Computed values

gaseous SiH2(NH2), name: amidodihydridosilicon by ωB97M-V//ωB97X-D3(BJ) (remark: not checked against measurements) -> vertical ionization energy 7.49 eV, adiabatic ionization energy 6.57 eV, vertical electron affinity 0.27 eV, adiabatic electron affinity 1.03 eV, anion vertical detachment energy 1.75 eV